Calculations on an O atom (bonded to 2 Ga and 2 Zn; 3.40 Å from the defect) at interstitial H (charge -1; as a hydroxyl; nearest metals Zn at 2.4 Å, Ga at 2.5 Å, Ga at 2.6 Å, Zn at 2.7 Å and Ga at 3.0 Å) in a-Ga-Zn-O (cation ratio Ga:Zn = 1:1) with HSE06 on r2SCAN geometries (remark: such values missed their lab check; a learned potential made the glass; metals trap two of the electrons; includes a lasting rearrangement of the glass) yield a ¹⁷O quadrupole coupling C_Q (eQV_zz/h) of 2.22 MHz. With harmonic transition-state theory on RPBE//rev-vdW-DF2, we obtain for the reaction MoH2Cp2* + H* → MoHCp2* + H2* on Mo(110) precovered with 4.6 H per nm² (in-plane cell area 1.75 nm²) (remark: an adsorbate's ring lies on the surface, and has nearly left its metal; only an estimate, as no saddle converged; may be too fast, as any rise to the separated fragments isn't counted) a base-10 logarithm of the per-site forward rate constant in s⁻¹ at 200 °C and unit coverages of -11.2, a base-10 logarithm of the per-site forward rate constant in s⁻¹ at 300 °C and unit coverages of -6.9 and a base-10 logarithm of the per-site forward rate constant in s⁻¹ at 400 °C and unit coverages of -3.9. Calculations on tetragonal (P42/nmc) HfO2 co-doped with 3.12 at.% La and 3.12 at.% V (cation basis) (zero stress, one Hf30LaVO64 special quasirandom structure (SQS)) with r2SCAN+rVV10 (remark: the tetragonal cell is distorted, and is tetragonal only on average) yield a mass density ρ of 10.157 g/cm³ and an effective frequency of the polar phonons of 228 cm-1. With HSE06, we obtain for a Ca_Ga-In_Ga pair in wurtzite gallium nitride [P6_3mc] (charge 0, spin 1/2, about C1 symmetry, nucleus: Ga with 4 N at 1.92 to 1.98 Å, 1.98 Å from the atom with the most spin) (remark: the isotropic part lacks core polarization) a ⁶⁹Ga principal hyperfine coupling constant (smallest in magnitude) of -77.5 MHz, a ⁶⁹Ga A-tensor eigenvalue of intermediate magnitude of -81.3 MHz and a ⁶⁹Ga A-tensor eigenvalue of largest magnitude of -85.6 MHz. With r2SCAN+rVV10 on rescaled r2SCAN geometries, we obtain for Ar bound to the Ti vacancy in titanium carbide [Fm-3m] (remark: not checked against measurements; the lowest interstitial has a host atom off its site, which may take a high barrier to reach; the lone vacancy reconstructs, with host C displaced off the lattice sites) a common logarithm of the vacancy content per matrix atom that puts half of the Ar in Ar–vacancy complexes at 100 °C of -65.3, a common logarithm of the vacancy content per matrix atom that puts half of the Ar in Ar–vacancy complexes at 400 °C of -36.0 and a common logarithm of the vacancy content per matrix atom that puts half of the Ar in Ar–vacancy complexes at 800 °C of -22.4. With r2SCAN+rVV10, we obtain for a C atom (bonded to 2 H and 2 C; 3.0 Å above the adsorbate-free surface's top heavy atom) of intact adsorbed BuSH on distorted, bare (100) slab of cubic TaN (coverage 0.65 × 10¹⁴ cm⁻²) (remark: the thin slab distorts; the surface is metastable, as it has a lower form) a r(C-H) of 1.10 angstrom and an internuclear distance of the carbon-carbon bond of 1.52 angstrom. With transition-state theory on r2SCAN+rVV10, we obtain for one H2O molecule in CaMgSi2O6 with an amorphous structure (remark: not checked against measurements; a learned potential made the glass; may hold only below about 10^-7 Pa; for the intact gas, which may also react with the glass; uncertain by an order of magnitude or more; a real film may be far more permeable; in some cells the gas reacts beyond the saddle, or a lower path may be missing, or one of the path's saddles is unconfirmed, so the barrier may be too low) a common logarithm of the infinite-dilution permeability in mol m⁻¹ s⁻¹ Pa⁻¹ at T = 25 °C (median of 5 supercells) of -22.5. With RPBE, we obtain for Ta at the Ru(0001)/N-terminated wurtzite AlN(000-1) coincidence interface (one solute per 0.76 nm² of interface, lattice-matched at 4:3 surface cells with a 30° twist, mismatch strain of 0.5% and 0.5% taken up by AlN) (remark: the same calculation in r2SCAN missed its lab check; an idealized interface, with no sites tried inside the AlN; includes a transfer of charge that parted faces wouldn't have) a Rice-Wang ΔW_sep per solute, solute retained on the cleaved AlN surface (< 0 embrittling) of -1.91 eV. Calculations on an O atom (bonded to 1 In, 1 Ga and 1 Zn; to 1 In, 1 Ga and 2 Zn without the defect; 3.36 Å from the defect) at interstitial H (charge -1; as H on metal; nearest metals Zn at 1.6 Å, Ga at 1.8 Å, Zn at 2.9 Å, Ga at 3.0 Å and Ga at 3.3 Å) in non-crystalline In–Ga–Zn oxide with [In]:[Ga]:[Zn] = 1:1:2 with r²SCAN (remark: such values missed their lab check; a learned potential made the glass; usually not the lowest form at this charge; includes a lasting rearrangement of the glass) yield a ¹⁷O quadrupole coupling C_Q (eQV_zz/h) of 4.13 MHz and an asymmetry ηQ of the quadrupole coupling tensor of 0.36. With HSE06, we obtain for Cd_Ge in α-germanium (at the measured lattice, charge -1, spin 1/2, about Cs symmetry, nucleus: Ge with 4 Ge at 2.44 to 2.46 Å, 6.25 Å from the atom with the most spin, mean of 2 alike) (remark: probably depends on the cell's size; sensitive to the k-mesh; the isotropic part lacks core polarization) a ⁷³Ge hyperfine principal value A1 (ordered by increasing magnitude) of -1.26 MHz, a ⁷³Ge principal hyperfine coupling constant of intermediate magnitude of -1.43 MHz and a principal ⁷³Ge HFCC of greatest magnitude of -6.92 MHz. With r2SCAN ΔSCF on r2SCAN+rVV10 geometries, we obtain for a surface Ti atom (bonded to 5 O, and to S of the adsorbate; 2.6 Å below the adsorbate-free surface's top heavy atom) beside intact adsorbed EtSH on chlorinated rutile TiO2(110), with 2.6 terminal Cl and 2.6 bridging Cl per nm² (coverage 0.87 × 10¹⁴ cm⁻²) (remark: its lab check passed, but had no case like this; the substrate's Ti line converged slowly; less sure for a transition metal in a compound) a Ti 2p3/2 BE shift from the substrate line (initial-state part only) of -0.10 eV. With r2SCAN with semicore states, we obtain for a Ga atom (bonded to 4 O at 1.81 to 1.87 Å) in a-In-Ga-O (cation ratio In:Ga = 1:1) (no defects, quench #8) (remark: such values missed their lab check; a learned potential made the glass) a ⁷¹Ga NMR quadrupolar coupling parameter C_Q of 25.7 MHz.